Calculations on Ni-for-Al substitution at the Σ7 (321)[-111] STGB of CsCl-type NiAl (antisite on the Al sublattice, 2.1 Å from the boundary plane, areal density 1/0.92 nm⁻²) with r²SCAN (remark: not checked against measurements) yield an E_seg vs. substitutional solute in bulk NiAl (E_seg < 0: segregation favored) of -0.52 eV.